Calculated properties

SrCaOsH6 in F-43m, (110) surface, 5.2 Å film by PW91 => valence band maximum below the vacuum level 3.87 eV
monoclinic GaAlS₃ in C2/m, No. 12 by PET-OMat-S+D3(BJ) (machine-learned potential) => E_form -0.97 eV per atom
trigonal Mg₂Cd₄S₅Se in P3m1, No. 156, gold substituting for magnesium (next to 1 S and 3 Se), 1 in every 6 substituted by DFT-LDA (remark: doubtful: the moment doesn't fit the electron count, so bands are partly filled on this k-mesh) => net spin magnetisation per cell 0.556 μB, max. atomic spin moment ms 0.150 μB
trigonal SrMg₂N₂(11-20) surface in P-3m1, No. 164, 3.6 Å thin film by DFT (PBE) => surface energy γ 1.17 J/m²
orthorhombic PdAuSn₈(010) surface in C222, No. 21, 11.5 Å thin film by r²SCAN+rVV10 => near-Fermi-level density of states (DOS, window half-width ≈ 0.2 eV) 0.414 states/eV per atom
cubic Sn₃PbSe₄ in Pm-3m, No. 221 by PET-OMat-S (machine-learned potential) => average volume per atom 28.4 Å3/atom
trigonal Zn₂SSe(11-20) surface in P3m1, No. 156, 5.9 Å thin film by PET-OMAD-S (machine-learned potential) => surface energy γ 0.41 J/m²
orthorhombic Sb₂S₃ in Pnma, No. 62, atomically thin sheet, thickness of 2 layers by DFT-LDA => cleaving energy 0.51 J/m²